Calculated properties

| Formula | Space group | Method | Result |
|---|---|---|---|
| YbAuCd | Pnma, no. 62 | DFT-r2SCAN | elastic constant (C44) 36.4 GPa; elastic constant (C55) 21.0 GPa; elastic constant (C66) 37.5 GPa |
| CaNiIn4 | Cmcm | DFT-r2SCAN | elastic constant (C44) 32.0 GPa; elastic constant (C55) 42.8 GPa; elastic constant (C66) 30.7 GPa |
| NiInGaO4 | Imma, no. 74 | r2SCAN+U | elastic constant (C44) 90.1 GPa; elastic constant (C55) 83.4 GPa; elastic constant (C66) 65.5 GPa |
| BaRuO4F | P-1 | DFT-r2SCAN | elastic constant (C24) 6.2 GPa; elastic constant (C25) 2.2 GPa; elastic constant (C26) -0.2 GPa; elastic constant (C34) 0.6 GPa; elastic constant (C35) -4.2 GPa; elastic constant (C36) 3.6 GPa |
| MgTa2O6 | P321 | DFT-r2SCAN | elastic constant (C11) 335 GPa; elastic constant (C12) 123 GPa; elastic constant (C13) 154 GPa; elastic constant (C33) 345 GPa; elastic constant (C44) 140 GPa; elastic constant (C14) 2.8 GPa |
| cubic double perovskite Ba2BiTaO6 | - | DFT-r2SCAN | elastic constant (C11) 277 GPa; elastic constant (C12) 72.5 GPa; elastic constant (C44) 43.7 GPa |
| Ba2BiGaO6 | Fm-3m, no. 225 | DFT-r2SCAN | elastic constant (C11) 216 GPa; elastic constant (C12) 96.9 GPa; elastic constant (C44) 99.1 GPa |
| Na2ZnBr4 | Pnma, no. 62 | r2SCAN+rVV10 | elastic constant (C11) 23.3 GPa; elastic constant (C12) 13.3 GPa; elastic constant (C13) 13.7 GPa; elastic constant (C22) 23.6 GPa; elastic constant (C23) 14.2 GPa; elastic constant (C33) 38.1 GPa |
| CuTeSe3 | P-1, no. 2 | r2SCAN+rVV10 | elastic constant (C11) 33.1 GPa; elastic constant (C12) 22.4 GPa; elastic constant (C13) 19.9 GPa; elastic constant (C22) 44.0 GPa; elastic constant (C23) 13.5 GPa; elastic constant (C33) 28.8 GPa |
| Cs2Ru(NO)(C2O4)Cl3 | P-1, no. 2 | DFT-r2SCAN | elastic constant (C44) 9.3 GPa; elastic constant (C55) 8.3 GPa; elastic constant (C66) 5.2 GPa; elastic constant (C14) 3.5 GPa; elastic constant (C15) 1.7 GPa; elastic constant (C16) 0.1 GPa |
| Ba2Pb3O8 | C2/m | DFT-r2SCAN | elastic constant (C44) 33.0 GPa; elastic constant (C55) 40.5 GPa; elastic constant (C66) 13.4 GPa; elastic constant (C15) -2.1 GPa; elastic constant (C25) -2.4 GPa; elastic constant (C35) -8.5 GPa |
| MgHf2Pt9 | P4/mmm, no. 123 | DFT-r2SCAN | elastic constant (C11) 336 GPa; elastic constant (C12) 180 GPa; elastic constant (C13) 182 GPa; elastic constant (C33) 333 GPa; elastic constant (C44) 125 GPa; elastic constant (C66) 124 GPa |